DFT results

Ni<sub>2</sub>CoTi<sub>2</sub>Si<sub>4</sub> (P-3m1), neutral Si antisite on the Ni site (SiNi), 36-atom simulation cell
functional: DFT-LDA
density of states within about 0.4 eV of the Fermi level: 0.385 states/eV per atom